Computed values

When a free-standing (10-10) slab, 0.84 nm thick, of hexagonal molybdenum phosphide [P-6m2, No. 187] (non-symmetric slab, 6 layers of atoms, phosphorus-terminated upper face decorated with ordered fluorine adatoms at an areal density of 9.7 nm⁻²) is calculated with RPBE on rescaled r²SCAN geometries, the Fermi-level DOS normalized per conductor atom is 0.720 states/(eV atom).

We ran RPBE on rescaled r²SCAN geometries on a free-standing (010) slab, 1.08 nm thick, of orthorhombic platinum silicide [Pnma, No. 62] (number of atomic layers N = 6) and found that its Fermi-level DOS per atom is 0.374 states/(eV atom).

When randomly located niobium vacancy defects (V_Nb) in tetragonal niobium trialuminide [I4/mmm, No. 139] (D0₂₂ structure, 6.2 defects per 100 lattice sites, i.e. 25% of the Nb sublattice) is calculated with DFT (PBEsol), the Fermi-level DOS per atom is 0.27 states/(eV atom).

When a free-standing (110) slab, 0.25 nm thick, of cubic copper [Fm-3m, No. 225] (number of atomic layers N = 2) is calculated with RPBE on rescaled r²SCAN geometries, the Fermi-level DOS per atom is 0.409 states/(eV atom).

When randomly located hydrogen interstitial defects (H_i) in cubic tantalum [Im-3m, No. 229] (concentration of 12.0 per 100 host sites) is calculated with r²SCAN on PBEsol geometries, the Fermi-level DOS per atom is 0.99 states/(eV atom).

When Ru65B35 in amorphous form (rapidly cooled from the liquid state) is calculated with DFT (PBEsol) (remark: a learned potential made the glass), the g(E_F) is 0.74 states/(eV atom).

We ran RPBE on rescaled r²SCAN geometries on a free-standing (110) slab, 1.82 nm thick, of cubic nickel monoaluminide [Pm-3m, No. 221] (9 atomic layers thick, top surface covered by an ordered oxygen overlayer at 8.6 atoms nm⁻²) and found that its Fermi-level DOS normalized per conductor atom is 0.464 states/(eV atom).

When randomly located iridium vacancy defects (V_Ir) in hexagonal Al3Ir [P6_3/mmc, No. 194] (Ir-site fraction 25%, overall site fraction 6.2/100) is calculated with DFT (PBEsol) (remark: the perfect host distorts too; many defects may have changed form on relaxing), the Fermi-level DOS per atom is 0.24 states/(eV atom).

When randomly placed interstitial B atoms in Rh [Fm-3m] (2.9 per 100 lattice sites) is calculated with DFT (PBEsol), the Fermi-level DOS per atom is 1.2 states/(eV atom).

When randomly placed Ti atoms on Al sites in Ti3Al [P63/mmc] (6.2 per 100 lattice sites, or 25% of the Al sites) is calculated with r²SCAN on PBEsol geometries, the Fermi-level DOS per atom is 0.56 states/(eV atom).

We ran DFT (PBEsol) on Cl randomly substituted for C in hexagonal tungsten carbide [P-6m2, No. 187] (C-site fraction 24%, overall site fraction 11.8/100) and found that its Fermi-level DOS per atom is 0.39 states/(eV atom).

When a free-standing (110) slab, 0.21 nm thick, of cubic rhodium aluminide [Pm-3m, No. 221] (number of atomic layers N = 1) is calculated with DFT (r2SCAN) (remark: magnetic here, unlike the bulk, perhaps spuriously), the Fermi-level DOS per atom is 0.826 states/(eV atom).

We ran LDA on PBEsol geometries on P randomly substituted for W in cubic tungsten [Im-3m, No. 229] (concentration of 12.0 per 100 host sites) and found that its Fermi-level DOS per atom is 0.50 states/(eV atom).

When randomly placed Ni vacancies in NiSi2 [Fm-3m] (5.8 per 100 lattice sites, or 17% of the Ni sites) is calculated with r²SCAN on PBEsol geometries, the Fermi-level DOS per atom is 0.28 states/(eV atom).

We ran DFT (r2SCAN) on a free-standing (100) slab, 1.79 nm thick, of cubic aluminum [Fm-3m, No. 225] (number of atomic layers N = 9) and found that its Fermi-level DOS per atom is 0.390 states/(eV atom).

When a free-standing 0.8 nm diameter [100] nanowire of MoSi2 [I4/mmm] (12 atoms per repeat, as Mo4Si8) is calculated with PBEsol on rescaled r²SCAN geometries, the Fermi-level DOS per atom is 0.728 states/(eV atom).